zinc-blende GeC (#216) (+1.2% uniaxial deformation along [111]) was studied in HSE06+D3(BJ)-ATM, where its calculated smallest direct gap equals 4.106 eV.

Within r²SCAN, a two-dimensional structure of Sb₂Se₂Te is found to have a calculated smallest direct gap of 1.103 eV.

Within r²SCAN, melilite-type CdBa₂Ge₂O₇ is found to have a hole mass (harmonic mean over directions) of 2.882 m_e.

In₂AlBZrO₆ (#160) was studied in GGA-PBE, where its energy of formation equals -2.1 eV/atom.

Li5PO (F-43m) was studied in GGA-PBEsol, where its volume equals 14 Å³/atom.

Ga₂InN₃ (#193) was studied in HSE06@PBE, where its calculated band gap equals 1.7 eV.

cubic perovskite SnPbO₃ (#221) was studied in GGA-PBE (remark: doubtful), where its hole mass (harmonic mean over directions) equals 1.496 m_e.

AuCuBr₂ (#166) was studied in r²SCAN, where its density equals 8.157 g/cm³, its mean distance to the nearest neighbour equals 2.722 Å, its lattice constant a equals 3.795 Å, its lattice constant c equals 20.58 Å and its mean distance from the Cu site to its 6 nearest neighbours equals 2.656 Å.

Within rev-vdW-DF2, Sc₂YN₃ (#139) ((001) biaxial strain, ε = +0.8%) is found to have a volume of 13 Å³/atom.

Within PBE+D3(BJ), ReSeS (P-6m2) (on the lattice of WSeS) is found to have a density of states within about 0.4 eV of the Fermi level of 0.776 states/eV per atom, a spin polarisation near the Fermi level of 6.33 % and a largest spin moment on one atom of 0.449 μB.

VO₂(B) (#12) (strained +3.6% in shear between [010] and [001]) was studied in GGA-PBE, where its net moment equals 0.3 μB/atom.

As measured, LuAl2 (Fd-3m) has a Debye temperature of 384 K (MgCu2 type, calorimetric, specific heat). Within PET-OMat-S (machine-learned potential), cubic Laves phase LuAl2 (Fd-3m) is found to have a longitudinal speed of sound in a polycrystal of 5.053 km/s, a transverse speed of sound in a polycrystal of 3.114 km/s and an elastic Debye temperature of 380.5 K.

Hg₂CdSeTe₂ (#156) (strained +5.4% in shear between [1-100] and [11-20]) was studied in Stillinger-Weber (force field) (remark: without LO-TO splitting), where its top optical phonon equals 238 cm-1.

ordered YSc₀.₅Ga₀.₅N₂ (#10) (cell parameters taken from Y₂ScInN₄) was studied in GGA-PBEsol, where its mean distance to the nearest neighbour equals 2.312 Å and its mean distance from the Ga site to its 6 nearest neighbours equals 2.318 Å.

ordered Hg₀.₅Zn₀.₅S₀.₅Te₀.₅ (#156) was studied in Stillinger-Weber (force field), where its elastic constant C44 equals 21.30 GPa, its Poisson's ratio (Hill average) equals 0.336, its longitudinal speed of sound in a polycrystal equals 3.794 km/s, its transverse speed of sound in a polycrystal equals 1.884 km/s and its elastic Debye temperature equals 210.8 K.

NaHSeO4 (P21/c) (+2.4% uniaxial strain along [001]) was studied in r²SCAN, where its calculated band gap equals 4.4 eV.